DFT results

We ran r²SCAN+rVV10 on Cs2O (P21/c) (gap: HSE06, wavelength: 405, thickness: 500) and found that its calculated Kane energy of the transition across the least direct gap is 0.00 eV.

When monoclinic Ca<sub>2</sub>FeRhO<sub>6</sub> (P2<sub>1</sub>/c) is calculated with r²SCAN+U, the volume is 11.3 Å³/atom.

When tetragonal Ca<sub>2</sub>Mn<sub>5</sub>Ge<sub>3</sub> (I4/mmm) is calculated with r2SCAN meta-GGA (remark: the magnetic order is undecided), the net magnetic moment is 0.27 μB/atom.

When NaB2F7 (P1) is calculated with DD-r²SCANH, the excess of the least direct gap over the band gap by DD-r2SCANH is 0.01 eV.

We ran r2SCAN meta-GGA on hexagonal Mo<sub>2</sub>ZnN (P-6m2) and found that its volume is 12.6 Å³/atom.

When triclinic Li<sub>3</sub>RhO<sub>3</sub> (P-1) is calculated with r2SCAN meta-GGA, the formation energy is -1.65 eV/atom.

We ran r2SCAN meta-GGA on tetragonal Sc<sub>7</sub>Pb<sub>3</sub> (I4/mmm) and found that its largest atomic moment is 0.43 μB, its magnetisation is 0.00 T, its size of the spin polarisation at Fermi level is 0.0 % and its lead of parallel spins over the best other order is -14.7 meV per magnetic atom.

When orthorhombic GeSi<sub>2</sub>O<sub>6</sub> (Fdd2) is calculated with r2SCAN meta-GGA, the formation energy is -2.57 eV/atom.

We ran DFT (PBEsol) on monoclinic Cu<sub>4</sub>Mn<sub>3</sub>O<sub>8</sub> (P2/m) and found that its volume is 11.7 Å³/atom.

We ran evGW0 on Li2SrCaH6 (P4/mmm) and found that its calculated band gap is 3.72 eV.

When niter (KNO<sub>3</sub>) is calculated with r2SCAN meta-GGA, the formation energy is -1.06 eV/atom. As measured, it has a formation enthalpy of -492.8 kJ/mol (orthorhombic, 298 K).

When orthorhombic K<sub>2</sub>Ag<sub>2</sub>TiS<sub>4</sub> (C222) is calculated with HSE06 hybrid DFT, the calculated band gap is 2.42 eV.

When CsMnO4 (I41/amd) is calculated with r2SCAN meta-GGA, the calculated least direct gap is 2.35 eV.

We ran DFT (PBE) on Fe2MoO6 (I4/mmm) and found that its formation energy is -1.58 eV/atom.

When rhombohedral PaOF<sub>3</sub> (R32) is calculated with HSE06 hybrid DFT, the calculated least direct gap is 5.58 eV.

We ran r2SCAN meta-GGA on tetragonal KSmSn (P4/nmm) and found that its formation energy is -0.48 eV/atom.

When rhombohedral Ta<sub>4</sub>RuC<sub>3</sub> (R-3m) is calculated with r2SCAN meta-GGA, the net magnetic moment is 0.00 μB/atom.

We ran r2SCAN meta-GGA on trigonal Co<sub>4</sub>H (P-3m1) and found that its formation energy is 0.05 eV/atom.

We ran a study of an altermagnet's splitting in HSE06 (with r²SCAN's k-mesh correction) on tetragonal AgF<sub>2</sub> (I4<sub>1</sub>/a) and found that its mean altermagnetic splitting in HSE06 is 0.039 eV.

We ran r²SCAN+rVV10 on Zn(OCN)2 (C2/m) and found that its volume is 11.9 Å³/atom.

We ran derived from r²SCAN and from AFQMC on cohesion (with the RPA's size correction) on monoclinic AlSbO<sub>4</sub> (P2/c) and found that its cohesive energy by AFQMC per volume is 0.521 eV/Å³.

When Cs3Mo2Cl9 (P63/mmc) is calculated with r²SCAN+U+rVV10, the density is 3.70 g/cm³ and the energy above competing phases is -88 meV/atom.

We ran r2SCAN meta-GGA on NbN (R-3m) and found that its density is 8.22 g/cm³, its energy above competing phases is 145 meV/atom, its cohesive energy is 6.80 eV/atom and its states at Fermi level is 0.40 per eV per atom. Measurements on NbN (phase not stated) find a density of 8.4 g/cm³ (298 K) and a cohesive energy of 7.51 eV per atom.

We ran HSE06 hybrid DFT on Rb2HgTe2 (Ibam) and found that its calculated least direct gap is 2.19 eV.